First-principles data

| crystal | case | functional | remark | initial-state O 1s binding-energy shift (relative to its element's mean in the defect-free film) [eV] | initial-state O 1s binding-energy shift (relative to the same atom without the defect) [eV] |
|---|---|---|---|---|---|
| amorphous InGaZnO_x (In/Ga/Zn molar ratio 2/2/1) | O atom (bonded to 2 In and 1 Ga; 3.89 Å from the defect) at interstitial H (charge +1; as a hydroxyl; nearest metals Ga at 2.3 Å, Ga at 2.4 Å, Ga at 2.6 Å, Zn at 2.7 Å and In at 2.7 Å) | r²SCAN | not checked against measurements; a learned potential made the glass; without the cell's charged background, about 0.2 eV higher per unit of positive charge; with the core hole its sign may differ | -0.06 | 0.17 |